Calculated properties

At the r²SCAN with semicore states level, a Zn atom (bonded to 4 O at 1.95 to 2.18 Å) in amorphous In-Zn oxide (In:Zn = 1:3) (defect-free, quenched sample 5) (remark: such values missed their lab check; a learned potential made the glass) shows a QCC C_Q for Zn-67 of -26.1 MHz.